DFT results

Formula & Space group & measured & Method & Remark & Calculated band-gap energy [eV] \\
\hline
orthorhombic Nb$_2$CaO$_4$ & No. 57 & - & r2SCAN+rVV10 & - & 1.62 \\
tetragonal ZrLu$_2$N$_3$ & No. 139 & - & DFT (r2SCAN) & - & 0.00 \\
Sm6MoO12 & R-3 & - & hybrid DFT (HSE06) & 4f levels left out & 3.50 \\
monoclinic WO$_3$ & No. 9 & WO3 (P21/c): band gap 2.7 eV & PBE0 & - & 5.14 \\